{"compound": "Al₁₀InGaN₁₂", "space_group": "C2/m, #12", "method": "PBEsol", "mean distance from In to its 6 nearest neighbours [Å]": 2.174, "mean distance from Ga to its 6 nearest neighbours [Å]": 2.091}
{"compound": "Sc₂InGaAl₂N₆", "space_group": "C2, #5", "method": "PBE", "mean distance from In to its 6 nearest neighbours [Å]": 2.279, "mean distance from Ga to its 6 nearest neighbours [Å]": 2.188}
{"compound": "Sc₃Al₂InN₆", "space_group": "Cm, #8", "method": "r²SCAN", "mean distance from In to its 6 nearest neighbours [Å]": 2.256, "mean distance from Al to its 6 nearest neighbours [Å]": 2.171}
{"compound": "Y₂Sc₂InGaN₆", "space_group": "C2, #5", "method": "PBEsol", "mean distance from In to its 6 nearest neighbours [Å]": 2.368, "mean distance from Ga to its 6 nearest neighbours [Å]": 2.280}
{"compound": "Cd3InGaGeO8", "space_group": "Cm", "method": "LDA", "mean distance from In to its 6 nearest neighbours [Å]": 2.151, "mean distance from Ga to its 6 nearest neighbours [Å]": 2.106}
{"compound": "Sc3In2N5", "space_group": "C2/m", "method": "r²SCAN", "mean distance from In to its 6 nearest neighbours [Å]": 2.316}
{"compound": "Sc₂InN₃", "space_group": "C2/m, #12", "method": "PBE", "mean distance from In to its 6 nearest neighbours [Å]": 2.344}
{"compound": "YScInGaN₄", "space_group": "P2/m, #10", "method": "LDA", "mean distance from In to its 6 nearest neighbours [Å]": 2.256, "mean distance from Ga to its 6 nearest neighbours [Å]": 2.260}
{"compound": "Na₃Y₂InS₆", "space_group": "C2/m, #12", "method": "PBEsol", "mean distance from In to its 6 nearest neighbours [Å]": 2.660, "mean distance from Y to its 6 nearest neighbours [Å]": 2.721}